Calculated properties

formula, space group, case, method, remark, result, experiment
BiSbSeTe2, "C2/m, no. 12", "2D sheet, 2L", PBE+D4, -, electron affinity (EA) 4.51 eV, -
CoNiCu, P3m1, -, DFT (LDA), -, D(E) averaged from about 0.4 eV below to about 0.4 eV above EF 1.114 states/eV per atom; spin polarization P close to the Fermi level -57.09 %; maximum local spin moment 1.535 μB, -
In2O2ClBr, "Pmm2, no. 25", -, DFT (LDA), -, calculated minimum direct band gap 2.133 eV, -
Al4PAsSb2(0 1 0) surface, "Cm, no. 8", 10.4 Å thick layer, MS2, -, calculated minimum direct band gap 1.057 eV, -
GeS2, "P42/nmc, no. 137", "2D sheet, 1 ML", PBE+D3(BJ), -, electron affinity (EA) 4.12 eV, -
AgLi2, "R3m, no. 160", -, MACE-MPA-0 (machine-learned potential), -, Hill shear modulus 8.84 GPa; VRH Young's modulus 24.16 GPa; c11 48.17 GPa; c12 32.74 GPa; c13 13.91 GPa; c33 55.68 GPa, -
LiCuBr2, Pmn21, "(100) surface, 4.0 Å film", HSEsol, -, VBM depth below vacuum 6.56 eV, -
BiSb3Se2Te4, "Cm, no. 8", -, MACE-MPA-0+D3(BJ) (machine-learned potential), without LO-TO splitting, ω_max(Γ) 179 cm^-1, -
GaLiSe2, "P-4m2, no. 115", "Cd_{Li}, 1/8 substitution", WC, doubtful: it includes the strain energy of another functional's geometry, ΔE_sub 2.01 eV, -
AgW3Ta, "Cm, no. 8", -, PET-OMAD-S (machine-learned potential), -, B0 240 GPa, -
Ga3Zr, "I4/mmm, no. 139", "Sc_{Zr}, 1/9 substitution", PET-OMat-S (machine-learned potential), -, ΔE_sub 0.20 eV, -
cubic AlP, -, -, HSE06+D3(BJ), -, calculated band-gap energy 2.34 eV, "band gap 2.45 eV (300 K, indirect)"